DFT results

| Compound | Space group | Method | ρλ figure of merit for basal-plane transport [10⁻¹⁶ Ω m²] | c-axis resistivity scaling figure of merit (ρ_0λ) [10⁻¹⁶ Ω m²] |
|---|---|---|---|---|
| Sc-Zr-Al compound ScZr2Al | I-4m2 | r²SCAN | 33.69 | 21.27 |
| Ir-Cu compound IrCu3 | I4/mmm | r²SCAN | 12.04 | 23.67 |